rVV10 predicts that TiSn2Se6 [C2/m] (on the lattice of ZrSn2Se6) has a density of states within about 0.2 eV of the Fermi level of 0.360 states/eV per atom.